DFT results

r²SCAN gives a copper-for-silicon substitution (CuSi) in 3C-silicon carbide (spin-polarized, total moment 3 μB at charge state 0 and 2 μB at charge state -1) (remark: the spin is unsure; such values missed their lab check) a full width at half maximum of the emission band at 0 K for electron capture at charge 0 of 0.31 eV and an emission linewidth at 0 K for hole capture by the -1 charge state of 0.31 eV. HISS predicts that a pair made of a carbon interstitial and substitutional aluminum (C(i)–Al(Si)) in diamond cubic silicon [Fd-3m, No. 227] (net magnetization 1 μB (q = 0), 0 μB (q = -1), metastable geometry for q = 0) (remark: such values missed their lab check) has a full width at half maximum of the emission band at 0 K for electron capture at charge 0 of 0.16 eV and an emission linewidth at 0 K for hole capture by the -1 charge state of 0.16 eV. HISS gives a pair made of an oxygen vacancy defect and a zirconium-for-gallium substitution (VO–ZrGa) in monoclinic gallium oxide (Ga site with 6 O neighbours at a mean 2.00 Å and O site with 3 Ga neighbours at a mean 1.87 Å, magnetic moment 0 μ_B at q = +1 and 1 μ_B at q = 0) (remark: the pair isn't bound at some charges; the host also self-traps holes; such values missed their lab check) an emission linewidth at 0 K for hole capture by the 0 charge state of 0.50 eV. HISS predicts that Cr on La's site in hexagonal La2O3 [P-3m1] (net spin 1 μB at charge +4 and 0 μB at charge +3) (remark: an unsure charge correction; such values missed their lab check) has a full width at half maximum of the emission band at 0 K for electron capture at charge +4 of 0.47 eV. HSE gives a pair made of a hydrogen interstitial and a tungsten-for-hafnium substitution (H(i)–W(Hf)) in monoclinic hafnium oxide (spin-polarized, total moment 1 μB at charge state -2 and 0 μB at charge state -3) (remark: the host also self-traps holes; such values missed their lab check) an emission linewidth at 0 K for hole capture by the -3 charge state of 0.48 eV. HISS predicts that a rhenium-for-aluminum substitution (ReAl) in w-aluminum nitride (spin-polarized, total moment 1 μB at charge state +1 and 0 μB at charge state 0) (remark: such values missed their lab check) has a full width at half maximum of the emission band at 0 K for electron capture at charge +1 of 0.49 eV.